Simulation summary

According to r²SCAN and HSE06, Sr4Ru2O9 (P321) has a static dielectric constant of 13.6.
At the r²SCAN level, triclinic TaLiO3 (P-1, no. 2) shows a static dielectric constant of 12.9. When TaLiO3 (trigonal, R3c) is measured, the static permittivity is 43 (single crystal).
According to r²SCAN and r²SCAN+rVV10, orthorhombic ordered Mg0.5Zn0.5Se (Pmn21, no. 31) has a static dielectric constant of 7.9.
At the r²SCAN and r²SCAN+rVV10 level, KDy2Cl7 (P21/c) shows a static dielectric constant of 7.0.
At the PBEsol+U level, rhombohedral RhCa4O6 (R-3c, no. 167) shows a static dielectric constant of 19.6.
At the r²SCAN level, SrO3 (Aea2) shows a static dielectric constant of 8.9.
According to r²SCAN, rhombohedral ErNaO2 (R-3m, no. 166) has a static dielectric constant of 13.2.
At the r²SCAN level, B-Ta2O5 (C2/c) shows a static dielectric constant of 32.2. Experimentally, Ta2O5 (phase not stated) has a static permittivity of 25 (298 K, approximate).
According to r²SCAN and r²SCAN+rVV10, KI (Fm-3m) has a static dielectric constant of 4.7. When it is measured, the static permittivity is 4.94 (NaCl structure).
At the r²SCAN and r²SCAN+rVV10 level, trigonal Mo2WS6 (P3m1, no. 156) shows a static dielectric constant of 10.9.
According to PBEsol+U, tetragonal Mn2BaP2 (I4/mmm, no. 139) has a static dielectric constant of 24.9.
According to r²SCAN+rVV10 and PBEsol+U, triclinic Mn3Sb4N4H10O2S8 (P-1, no. 2) has a static dielectric constant of 14.3.
According to r²SCAN, CuHg2AlS4 (I-4) has a static dielectric constant of 16.4.
At the r²SCAN and HSE06 level, LuRuO4 (P21/c) shows a static dielectric constant of 29.7.
At the r²SCAN level, orthorhombic CuSm2RbS4 (Cmcm, no. 63) shows a static dielectric constant of 14.0.
According to r²SCAN+U and HSE06, monoclinic MnWP2O8 (P21/m, no. 11) has a static dielectric constant of 7.3.